free-standing (101) slab of tetragonal (P42/nmc) ZrO2 with 6 cation layers, a × b × c = 3.6 × 3.6 × 5.2 Å for indexing, unterminated, 1 Ce_Zr in a 45 Å² surface cell, dopants in the surface-most cation layer | LDA on r2SCAN+rVV10 geometries (remark: the same calculation in r2SCAN+rVV10 missed its lab check) | E_seg(Ce) vs. slab center, negative means segregation is favored: -0.972 eV per Ce